Formula & Symmetry & Case & Theory & Remark & ΔE_sub [eV] \\
\hline
Ga3AlN4 (gallium aluminum nitride) & P3m1, trigonal & carbon substituting for nitrogen (CN) (site 1 of 4), 1 out of 16 & PET-OMat-S (machine-learned potential) & - & 3.87 \\
Hf2TiC3 (hafnium titanium carbide) & P-3m1, trigonal & zirconium substituting for titanium (ZrTi), 1 out of 4 & LAK & doubtful: it includes the strain energy of another functional's geometry & -0.02 \\
alpha-Si3N4 & - & sulfur substituting for nitrogen (SN) (site 4 of 4), 1 out of 16 & GGA-PBE & - & 4.78 \\
ilmenite-type MnSnO3 & - & chromium substituting for tin (CrSn), 1 out of 8 & r2SCAN+rVV10 & - & -0.94 \\
HfZrGe2O8 & I-4m2, tetragonal & indium substituting for germanium (InGe) (site 1 of 2), 1 out of 6 & SevenNet-l3i5+D3(BJ) (machine-learned potential) & - & 3.75 \\
Na3BiO4 (sodium bismuth oxide) & P2/c, monoclinic & zirconium substituting for bismuth (ZrBi), 1 out of 4 & GGA-PBEsol & - & -5.53 \\
Zn6S5Se & P3m1, trigonal & chlorine substituting for sulfur (ClS) (site 3 of 5), 1 out of 20 & SevenNet-0 (machine-learned potential) & - & 0.12 \\
Fe2As (iron arsenide) & P4/nmm, tetragonal & nickel substituting for iron (NiFe) (12-fold site), 1 out of 16 & SevenNet-0 (machine-learned potential) & - & -0.12 \\
Sn6Ge3Si5 & P1, triclinic & bismuth substituting for tin (BiSn) (site 5 of 6), 1 out of 12 & r²SCAN & - & 0.70 \\
AuLi3 & Fm-3m & Ag substituting for Au, 1 in 8 & r²SCAN & doubtful: it includes the strain energy of another functional's geometry & 1.13 \\
hcp Au & P63/mmc & Ni substituting for Au, 1 in 36 & GGA-PBEsol & - & 0.44 \\
HfTiNbN3 & C2 & P substituting for N (site 2 of 3), 1 in 15 & GGA-PBEsol & doubtful & 3.36 \\
In6Ga6TeS2Se9 & P31m & Bi substituting for Se (site 1 of 4), 1 in 9 & PBE+D3(BJ) & - & 2.11 \\
B2 RuAl & Pm-3m & Si substituting for Al, 1 in 16 & GGA-PBEsol & - & -0.63 \\
Ba3LaAs2 & C2/m & Ag substituting for As, 1 in 10 & GGA-PBEsol & - & 2.93 \\
SrB6 & Pm-3m & La substituting for Sr, 1 in 8 & PBEsol+D3 & doubtful: it includes the strain energy of another functional's geometry & -0.66 \\
Hf2CN & P2/m, monoclinic & sulfur substituting for nitrogen (SN) (site 1 of 2), 1 out of 6 & SCAN & doubtful: it includes the strain energy of another functional's geometry & 2.46 \\
Cd2ZnS3 (cadmium zinc sulfide) & P3m1, trigonal & aluminum substituting for zinc (AlZn), 1 out of 4 & LDA & - & 0.32 \\
GaIn3O6 & R3 & Zr substituting for In (site 2 of 3), 1 in 12 & LDA & doubtful: it includes the strain energy of another functional's geometry & -4.25 \\
Mg3SSe2 & Imm2, orthorhombic & aluminum substituting for magnesium (AlMg) (next to 1 S and 3 Se), 1 out of 15 & GGA-PBEsol & - & 2.02 \\
Mg2CdZnS4 (magnesium cadmium zinc sulfide) & R3m, rhombohedral & phosphorus substituting for sulfur (PS) (next to 3 Mg and 1 Zn), 1 out of 16 & GGA-PBEsol & doubtful & 3.25 \\
TaNb3C4 (tantalum niobium carbide) & Pmm2, orthorhombic & titanium substituting for tantalum (TiTa), 1 out of 4 & r²SCAN & doubtful: it includes the strain energy of another functional's geometry & -0.42 \\
Zn3P2 (zinc phosphide) & Ia-3, cubic & tin substituting for phosphorus (SnP) (site 1 of 2), 1 out of 16 & rSCAN & doubtful: it includes the strain energy of another functional's geometry & 1.99 \\
SnGe4STe4 & Cm, monoclinic & bromine substituting for tellurium (BrTe) (site 4 of 4), 1 out of 12 & GGA-PBE & doubtful: it includes the strain energy of another functional's geometry & 0.26 \\